First-principles data

1. BaMgSe2 (space group R3m): PET-MAD-S 1.6 (machine-learned potential) frequency of the lowest Γ-point optical mode (negative values denote imaginary frequencies) 99.90 cm^-1
2. pyrite-type lead dioxide (space group Pa-3): WC frequency of the lowest Γ-point optical mode (negative values denote imaginary frequencies) -82.50 cm^-1
3. rhombohedral copper(III) fluoride (space group R-3c), biaxially strained by -1.2% in the (10-10) plane: PBEsol frequency of the lowest Γ-point optical mode (negative values denote imaginary frequencies) 93.15 cm^-1
4. Co4AlIn2Ge (space group Pmmm), +4.5% biaxial strain in the (001) plane: CHGNet 0.3.0 (machine-learned potential) frequency of the lowest Γ-point optical mode (negative values denote imaginary frequencies) -89.14 cm^-1